Calculated properties

At the DD-RSH-CAM level, an As atom occupying an O lattice site (AsO) in alpha-gallium oxide (remark: an unsure finite-size correction; the carriers may be the host's own; a charge may not be stable; the host's gap may be too wide; this method missed its lab check) shows a (+5/+7) transition level above the valence band of 1.02 eV and a (+5/+7) transition level below the conduction band of 4.88 eV.